## CoNiGe (space group P-62m, no. 189), (10-10)-oriented surface, 17.1 Å film
r2SCAN+rVV10 results
average DOS within approximately ±0.2 eV of the Fermi level: 0.651 states/eV per atom
spin polarisation in the vicinity of the Fermi level: -42.19 %
largest local magnetic moment (spin contribution): 1.701 μB

## Mg4In3Ga2 (space group C2/m), (100) surface, 9.2 Å film
vdW-DF-C09 results
remark: doubtful
average DOS within approximately ±0.2 eV of the Fermi level: 0.486 states/eV per atom

## LaRhPdSbAs (space group P4/nmm, no. 129), (100)-oriented surface, 17.9 Å film
PBEsol results
average DOS within approximately ±0.2 eV of the Fermi level: 0.537 states/eV per atom

## HfSnS2Te2 (space group P2/m, no. 10), 2D sheet, 2 layers
r2SCAN+D3(BJ) results
average DOS within approximately ±0.2 eV of the Fermi level: 0.140 states/eV per atom

## RhNi5Cu6 (space group P2/m, no. 10), (001)-oriented surface, 18.4 Å film
HSE06 results
average DOS within approximately ±0.2 eV of the Fermi level: 0.202 states/eV per atom

## NpPt (space group Cmcm, no. 63), (010)-oriented surface, 10.3 Å film
PBEsol results
average DOS within approximately ±0.2 eV of the Fermi level: 4.060 states/eV per atom
spin polarisation in the vicinity of the Fermi level: 84.61 %
largest local magnetic moment (spin contribution): 3.650 μB

## YZrAs, (100)-oriented slab, about 8 Å thick (on the ordered crystal's own axes)
PBEsol results
average DOS within approximately ±0.2 eV of the Fermi level: 1.213 states/eV per atom

## Hf4S (space group P2/c, no. 13)
HSE06 results
average DOS within approximately ±0.2 eV of the Fermi level: 0.382 states/eV per atom

## Fe5Al2 (space group R-3m), (10-11) surface, 10.2 Å film
PBEsol results
average DOS within approximately ±0.2 eV of the Fermi level: 0.879 states/eV per atom
spin polarisation in the vicinity of the Fermi level: -40.43 %
largest local magnetic moment (spin contribution): 2.680 μB

## Ni5CuAl4 (space group P4/mmm, no. 123), (110)-oriented surface, 8.1 Å film
SOGGA results
remark: doubtful
average DOS within approximately ±0.2 eV of the Fermi level: 0.539 states/eV per atom

## Ir3ZnGa2 (space group P4/mmm, no. 123), (110)-oriented surface, 8.5 Å film
TM results
average DOS within approximately ±0.2 eV of the Fermi level: 0.513 states/eV per atom

## AgAuPdSn (space group P3m1, no. 156), (11-20)-oriented surface, 9.2 Å film
PBEsol results
average DOS within approximately ±0.2 eV of the Fermi level: 0.412 states/eV per atom

## LaIr4Ge6 (space group I-42m, no. 121), (001)-oriented surface, 4.5 Å film
LDA results
average DOS within approximately ±0.2 eV of the Fermi level: 0.471 states/eV per atom

## CoNi2Al4 (space group C2/m)
SOGGA results
average DOS within approximately ±0.2 eV of the Fermi level: 0.364 states/eV per atom

## HfTi3As2P2 (space group P3m1, no. 156), (11-20)-oriented surface, 3.6 Å film
optB88-vdW results
average DOS within approximately ±0.2 eV of the Fermi level: 0.621 states/eV per atom

## VRu3Ge2 (space group P4/mmm, no. 123), (101)-oriented surface, 5.7 Å film
PBEsol results
average DOS within approximately ±0.2 eV of the Fermi level: 0.905 states/eV per atom
largest local magnetic moment (spin contribution): 0.000 μB